Calculated properties

## O₂ on the Ti-ended clean TiN(111) slab, coverage 1.08 per nm², reacted: split into 2 × O (on Ti), 1 O-O bond opened
rev-vdW-DF2 results
remark: the same calculation in r2SCAN+rVV10 missed its lab check
reactive adsorption energy from the gas (negative if exothermic): -11.37 eV

## HfCp(NMe2)3 adsorbed on amorphous HfO2 with 6.7 OH per nm², coverage 0.84 per nm², reacted: split into HfC9H17N2 (on O) and C2H7N (with H from the surface, unbound), 1 Hf-N bond opened
ωB97M-V//r²SCAN+rVV10 results
remark: not checked against measurements; one small patch, and a learned potential made the glass; other products may be lower
reactive adsorption energy from the gas (negative if exothermic): -2.42 eV

## TiCl₄ on fluorinated wurtzite ZnO(101̄0) with 11.9 F/nm², coverage 0.75 per nm², reacted: split into TiCl3 (on F, O and Zn) and Cl (on Zn), 1 Ti-Cl bond opened
RPBE-D3//r²SCAN+rVV10 results
remark: not checked against measurements; the surface is metastable, as it has a lower form; other products may be lower
reactive adsorption energy from the gas (negative if exothermic): -0.87 eV

## N,N'-dimethylacetamidine adsorbed on α-cristobalite SiO2(101) with 4.9 single silanols per nm², coverage 0.61 per nm², reacted: C4H11N2 (with H from the surface, unbound)
RPBE-D3//r²SCAN+rVV10 results
remark: the same calculation in r2SCAN+rVV10 missed its lab check; other products may be lower
reactive adsorption energy from the gas (negative if exothermic): -1.26 eV

## clean GaN(101̄0) with adsorbed AlCl₃, coverage 1.01 per nm², reacted: split into AlCl2 (on Ga and N) and Cl (on Ga), 1 Al-Cl bond opened
r²SCAN+rVV10 results
remark: not checked against measurements; counts from the monomer, though the vapour can be largely dimers; other products may be lower
reactive adsorption energy from the gas (negative if exothermic): -3.55 eV

## BH₃ adsorption on Si(100)-2×1 with a single Cl on each atom of every dimer, coverage 0.85 per nm², reacted: its B on 2 Si, inserted into a surface bond, and in the surface 1 Si-Si bond opened
RPBE-D3//r²SCAN+rVV10 results
remark: not checked against measurements; counts from the monomer, though the vapour can be largely dimers; other products may be lower
reactive adsorption energy from the gas (negative if exothermic): -0.23 eV

## HCOOH(ads) on bare α-phase Al₂O₃(0001), coverage 0.73 per nm², reacted: split into CHO2 (on Al) and H (on O), 1 O-H bond opened
ωB97M-V//r²SCAN+rVV10 results
remark: other products may be lower
reactive adsorption energy from the gas (negative if exothermic): -2.30 eV

## adsorbed SiCl₄ on bare Cu(111), coverage 1.14 per nm², reacted: split into SiCl3 (on Cu) and Cl (on Cu), 1 Si-Cl bond opened
r²SCAN+rVV10 results
remark: this method missed its lab check; other products may be lower
reactive adsorption energy from the gas (negative if exothermic): -1.48 eV